DFT results

At the HISS level, orthorhombic WMoGe4 (#65) shows a calculated electronic band gap of 0.00 eV. According to MACE-MPA-0 (machine-learned potential), hexagonal CsAcSe2 (#194) (+1.6% biaxial strain in the (11-20) plane) has a total energy per atom referenced to zero strain of 3.272 meV per atom and a half-trace of the in-plane stress tensor (compression negative) of 0.819 GPa. At the hybrid DFT (HSE06) level, orthorhombic MgZnSn2O6 (#44) shows an average distance between Mg and its 5 nearest neighbours of 2.057 Å. At the DFT-PBEsol level, orthorhombic KS (#71) (remark: doubtful: it relaxed to a cell whose proportions differ from the given one's by over 8%; without LO-TO splitting) shows an ω_max(Γ) of 482 1/cm. According to DFT (r2SCAN), orthorhombic HfZr5AuSn (#25) has an enthalpy of formation of -0.39 eV atom⁻¹. According to DFT (r2SCAN), Mg4NbO5 (I4/m) has a density of electronic states g(E) within roughly 0.4 eV on either side of the Fermi level of 0.407 states/eV per atom. According to PET-OMAD-S (machine-learned potential), tetragonal ScMg2Sb (#123) has a lowest Γ-point phonon frequency excluding acoustic modes (imaginary reported as negative) of 122.8 1/cm. According to optB86b-vdW, rhombohedral SrMgAl2 (#160) has a calculated electronic band gap of 0.00 eV. According to DFT-PBEsol, cubic IrPS (#198) (+3.6% uniaxial strain along [001], other dimensions held) has a lowest Γ-point phonon frequency excluding acoustic modes (imaginary reported as negative) of 131.0 1/cm. At the HSE03 level, Fe2NiB2 (P2/m) shows a calculated electronic band gap of 0.00 eV. According to r2SCAN+D4, rhombohedral ThOHF (#166) has an enthalpy of formation of -3.00 eV atom⁻¹. At the PET-OMAD-S (machine-learned potential) level, RuRhPtAl3 (Amm2) (remark: without LO-TO splitting) shows an ω_max(Γ) of 343 1/cm. At the DFT (r2SCAN) level, rhombohedral NaRhSe2 (#166) shows an enthalpy of formation of -0.83 eV atom⁻¹. At the DFT (r2SCAN) level, orthorhombic Ba2PdO4 (#65) shows a hole conductivity effective mass (directional harmonic mean) of 1.183 m₀. At the DFT (r2SCAN) level, orthorhombic Na3Li3TePo2 (#44) shows an average electronic part of the relative permittivity of 4.606 and a directionally averaged long-wavelength refractive index of 2.146. According to DFT-PBEsol, monoclinic K2ThCu2S4 (#12) (at 4.5 GPa) has a lowest Γ-point phonon frequency excluding acoustic modes (imaginary reported as negative) of 82.09 1/cm. According to hybrid DFT (HSE06), Pt2Mo-type MoNi2 (Immm) has a lowest Γ-point phonon frequency excluding acoustic modes (imaginary reported as negative) of 156.7 1/cm. At the DFT (r2SCAN) level, trigonal GaB2P2Sb (#156) (at 10 GPa) shows an average volume per atom of 15.4 Å³/atom. According to r2SCAN+D3(BJ)-ATM, monoclinic Sc2Se3 (#11) (remark: doubtful) has a CBM effective mass of 0.78 m₀. At the PET-OMat-S (machine-learned potential) level, tetragonal HfPd (#129) (remark: without LO-TO splitting) shows an ω_max(Γ) of 146 1/cm. At the PET-OMAD-S (machine-learned potential) level, Pt4S3O (I-42m) shows a bulk modulus K of 141 GPa. At the DFT-PBEsol level, tetragonal NiCo2Cd3 (#123) shows a lowest Γ-point phonon frequency excluding acoustic modes (imaginary reported as negative) of 101.4 1/cm. At the PBEsol+SOC level, monoclinic CaAu2GeS2Se2 (#5) shows a calculated minimum direct band gap of 1.281 eV. At the DFT-PBEsol level, tetragonal Pb2In2O5 (#123) shows an elastic constant C11 of 121.1 GPa, an elastic constant C12 of 220.9 GPa, an elastic constant C13 of 71.16 GPa, an elastic constant C33 of 132.9 GPa and an elastic constant C44 of 23.26 GPa.